{"compound": "MoSTe", "system": "sheet", "method": "r2SCAN+D3(BJ)", "lattice constant a [Å]": 3.351, "average nearest-neighbor distance [Å]": 2.521, "thickness between the outermost atoms [Å]": 3.358}